DFT results

Q: What does DFT-r2SCAN give for hP12-WB2 (P63/mmc) (face: (0 0 1), rich: B)?
A: The surface energy of the most stable (001) termination in the B-rich limit is 1.59 J/m2 and the WF of the (001) termination with the lowest surface energy at the B-rich chemical potential limit is 6.43 eV.

Q: What does DFT-r2SCAN give for NbHf2B6 (P6/mmm) (face: (0 0 1), rich: B)?
A: The surface energy of the most stable (001) termination in the B-rich limit is 3.09 J/m2.